Calculated properties

With revPBE+D3(BJ), we obtain for the point defect V_Te^{0} (next to 1 Bi and 2 Sb) in a sheet of BiSbTe3 (20-atom simulation cell, with respect to the elemental phases) (remark: doubtful: it includes the strain energy of another functional's geometry) a formation energy of 1.60 eV.

Calculations on the point defect V_Bi^{0} in Bi2GeTe4 (space group R-3m, rhombohedral) (28-atom simulation cell, with respect to the elemental phases) with PBEsol (remark: doubtful: it includes the strain energy of another functional's geometry) yield a formation energy of 2.43 eV.